Task: estimate the DFT (r2SCAN) result for monoclinic Hf$_{3}$SnO$_{2}$(AsO$_{4}$)$_{4}$ [C2/m].
Answer: E$_{f}$ -2.25 eV per atom

Task: estimate the r2SCAN+rVV10 result for trigonal Nb$_{4}$C$_{3}$Bi$_{2}$ [P$\bar{3}$m1].
Answer: E$_{f}$ -0.47 eV per atom

Q: What does r2SCAN+rVV10 give for AlPH4Cl4 [Pnma]?
A: The E$_{f}$ is -0.97 eV per atom.

Q: What does DFT (r2SCAN) give for Nb2SiC [P63/mmc]?
A: The E$_{f}$ is -0.61 eV per atom.

Task: estimate the vdW-DF-cx result for triclinic CsSi$_{3}$BP$_{4}$ [P1].
Answer: E$_{f}$ -0.32 eV per atom

Task: estimate the DFT (r2SCAN) result for orthorhombic Ga$_{23}$Sn$_{2}$As$_{23}$ [Pmm2].
Answer: E$_{f}$ -0.40 eV per atom

Q: What does DFT (r2SCAN) give for rhombohedral Zn$_{6}$Al$_{10}$B [R3m]?
A: The E$_{f}$ is 0.10 eV per atom.

Task: estimate the DFT (r2SCAN) result for Ti4TaN6 [C2/m].
Answer: E$_{f}$ -1.71 eV per atom